DFT results

RPBE run on Cu Σ5 (001) twist GB (fcc) with Sc, one impurity atom per 0.64 nm² (remark: the same calculation in r2SCAN missed its lab check; may depend strongly on the coverage) finished: min E_seg vs. substitutional solute in bulk Cu (E_seg < 0: segregation favored) = -0.60 eV